AlHMe2 adsorbed on fluorinated monoclinic HfO2(-111), with 18.3 F per nm², coverage 0.76 per nm², reacted: split into AlCH3 (on F) and CH4 (unbound), 1 Al-H and 1 Al-C bonds opened and 1 C-H bond formed
functional: rev-vdW-DF2//r²SCAN+rVV10
remark: not checked against measurements; counts from the monomer, though the vapour can be largely dimers; the surface is metastable, as it has a lower form; other products may be lower
adsorption energy of the reacted state relative to the gas-phase molecule (negative if exothermic): -1.83 eV

SF₆ on clean Ir(111), coverage 0.98 per nm², reacted: split into SF3 (on Ir) and 3 × F (on Ir), 3 S-F bonds opened
functional: r²SCAN+rVV10
remark: this method missed its lab check; other products may be lower
adsorption energy of the reacted state relative to the gas-phase molecule (negative if exothermic): -1.85 eV

SiH₃(NiPr₂) on mono-F-terminated Si(100)-(2×1), both dimer atoms carrying one F each, coverage 0.85 per nm², reacted: split into SiC6H16NF (with F from the surface, unbound) and H (on Si), 1 Si-H bond opened
functional: r²SCAN+rVV10
remark: not checked against measurements; other products may be lower
adsorption energy of the reacted state relative to the gas-phase molecule (negative if exothermic): -1.26 eV

SiH₂Cl₂ on an initially clean TiO₂(101) surface, anatase polymorph, coverage 0.86 per nm², reacted: split into SiH2Cl (on O and Ti) and Cl (on Ti), 1 Si-Cl bond opened
functional: HSE06-D3//r²SCAN+rVV10
remark: not checked against measurements; other products may be lower
adsorption energy of the reacted state relative to the gas-phase molecule (negative if exothermic): -1.72 eV